{"formula": "TiFe3C", "sg": "Pm-3m", "case": "Nb substituting for Ti, 1 in 8", "xc": "HSE06 hybrid DFT", "substitution energy [eV]": 0.9}
{"formula": "CuGaZr", "sg": "F-43m, No. 216", "case": "titanium on the zirconium site, 1 in every 8 substituted", "xc": "HSE06 hybrid DFT", "substitution energy [eV]": 0.7}
{"formula": "Mg5PtY", "sg": "Cmcm, No. 63", "case": "cadmium on the magnesium site (10-fold site), 1 in every 30 substituted", "xc": "mBEEF", "remark": "doubtful: it includes the strain energy of another functional's geometry", "substitution energy [eV]": -0.5}
{"formula": "TiMnO4", "sg": "P21/c", "case": "P substituting for O (next to 1 Mn and 2 Ti), 1 in 24", "xc": "r2SCAN meta-GGA", "remark": "doubtful: two programs disagree under PBEsol", "substitution energy [eV]": 3.2}